Computed values

[mBEEF] LaAg8Te6 (R-3), In substituting for Ag (7-fold site), 1 in 16 (remark: doubtful: it includes the strain energy of another functional's geometry): ΔE_sub = -0.65 eV
[optPBE-vdW] orthorhombic AuKSe (Cmcm), (010)-oriented surface, film 8.1 angstroms in thickness (remark: doubtful: it includes the strain energy of another functional's geometry): surface energy per unit area = 0.30 J/m^2